Calculated properties

MACE-MPA-0 (machine-learned potential) predicts that Fe2NiB3 [Cmcm] has an energy of formation of -0.31 eV per atom.
rSCAN gives SrC2-II [C2/c] (-1% uniaxial strain along [001]) a mean electron mass of 0.51 electron masses.